Simulation summary

Sn2Al2Sr3 in Immm, r2SCAN-relaxed structure, a < b < c; hybrid DFT (HSE06); mean Fermi velocity 5.59 ×10⁵ m/s
Be2CaGe2 in P4/nmm, r²SCAN geometry; DFT-PBEsol; mean Fermi velocity 11.7 ×10⁵ m/s
Al2La2I in P6_3/mmc, r²SCAN geometry; DFT-PBEsol (remark: without dispersion, so weakly bound layers or chains may lie too far apart); mean Fermi velocity 4.57 ×10⁵ m/s
Heusler PbPd2Y, r²SCAN geometry; LAK (remark: the lattice has imaginary phonons at 295 K in one or more functionals); mean Fermi velocity 6.65 ×10⁵ m/s
Ga12NiLu4 in Im-3m, r²SCAN geometry; DFT (r2SCAN); mean Fermi velocity 7.02 ×10⁵ m/s
C40 TaSi2 in P6222, r2SCAN structure; DFT-PBEsol; mean Fermi velocity 5.01 ×10⁵ m/s
W5Si3 in I4/mcm, r2SCAN structure; DFT (r2SCAN); mean Fermi velocity 4.29 ×10⁵ m/s
PbCdNa2 in F-43m, r²SCAN geometry; hybrid DFT (HSE06); mean Fermi velocity 8.43 ×10⁵ m/s
Mo2Lu2C3 in C2/m, crystal structure from r²SCAN, cell edges b, c, a in order of increasing length; DFT (r2SCAN); mean Fermi velocity 4.16 ×10⁵ m/s
InPt2Ca2 in C2/c, crystal structure from r²SCAN, cell edges b, c, a in order of increasing length; r²SCAN with spin–orbit coupling; mean Fermi velocity 4.63 ×10⁵ m/s
Cd2PdSr in Cmcm, r2SCAN-relaxed structure, a < c < b; DFT-PBEsol; mean Fermi velocity 6.49 ×10⁵ m/s
Al3Pt2 in P-3m1, r²SCAN geometry; LAK; mean Fermi velocity 10.9 ×10⁵ m/s